First-principles data

When amorphous tin zinc oxide (Sn:Zn = 1:1 in atomic ratio) with interstitial hydrogen (155-atom supercell, sample 5) is calculated with r²SCAN + transition-state theory (remark: a learned potential made the glass; the activation energy is too high, to judge by measurements on In-Ga-Zn oxides), the activation energy of the defect's diffusivity (charge +1, 100 to 400 °C) is 1.16 eV and the log10 of the diffusivity's Arrhenius prefactor in cm²/s (charge +1, 100 to 400 °C) is -1.7.